PET-OMat-S (machine-learned potential) gives LiNbO3-type LiTaO3 (under biaxial strain of +2.4% in the (0001) plane, other dimensions fixed) a strain energy of 9.325 meV per atom and a half-trace of the in-plane stress tensor (compression negative) of 5.337 GPa.